DFT results

BEEF-vdW run on SrSn2Te3 (strontium tin telluride) in Immm, #71, (100)-oriented surface, film 9.1 angstroms in thickness (remark: doubtful: it includes the strain energy of another functional's geometry) finished: surface energy = 0.3 J m-2
PET-OMat-S (machine-learned potential) run on CsZnInP2 in C2/m, (010) surface, 8.3 Å film finished: surface energy = 0.4 J m-2
vdW-DF3-opt1 run on TaNb4Mn5 in P4/mmm, (101) surface, 11.9 Å film (remark: doubtful: it includes the strain energy of another functional's geometry) finished: surface energy = 3.5 J m-2
MACE-MPA-0 (machine-learned potential) run on intermetallic Ca4Ag2Ga in R-3m, #166, (10-11)-oriented surface, film 4.4 angstroms in thickness finished: surface energy = 0.5 J m-2
HSE06 run on intermetallic Rh3Al4 in R-3m, #166, (0001)-oriented surface, film 6.7 angstroms in thickness (remark: doubtful: it includes the strain energy of another functional's geometry) finished: surface energy = 1.6 J m-2
r²SCAN run on U3O8 in P-62m, (10-10) surface, 11.7 Å film (remark: doubtful: it includes the strain energy of another functional's geometry) finished: surface energy = 0.8 J m-2
PBEsol run on HfNb2Sb (hafnium niobium antimonide) in Cmcm, #63, (001)-oriented surface, film 7.1 angstroms in thickness finished: surface energy = 2.0 J m-2
PBEsol run on intermetallic Ta3WRu2 in P4/mmm, #123, (101)-oriented surface, film 6.0 angstroms in thickness finished: surface energy = 3.4 J m-2